Calculated properties

According to HSE06 hybrid DFT, PtYLiGe (F-43m) has a calculated energy gap of 1.1 eV. According to r2SCAN meta-GGA, the (010) surface of PbSnSTe (P21/m) (6.5 Å film) has a VBM depth below vacuum of 4.6 eV. At the DFT-LDA level, a (110)-oriented slab of CuPt2Co (ca. 8 Å thick, outermost cobalt exchanged for rhodium) shows a vacuum work function of 5.5 eV. According to MACE-MPA-0 (machine-learned potential), MgAlGaHfO6 (R3) has a formation energy of -2.9 eV per atom. At the DFT (PBEsol) level, the (010) MnMo2V6 surface (C2/m) (4.3-Å-thick slab) shows a γ_surf of 3.0 J/m^2. At the DFT (PBEsol) level, Co2ZnSn4 (R-3m) shows a volume per atom of 19 Å³ per atom. At the DFT-LDA level, a neutral S vacancy (site 1 of 2) in Cd5S2SeTe2 (Cm) (30-atom cell, from the pure elements) (remark: doubtful: it includes the strain energy of another functional's geometry) shows a formation energy of 3.3 eV. According to DFT (PBEsol), B incorporated on the Zn sublattice in Zn2Sr2Sb2O (P63/mmc) (1 in every 12 substituted) has an energy of substitution of 1.6 eV.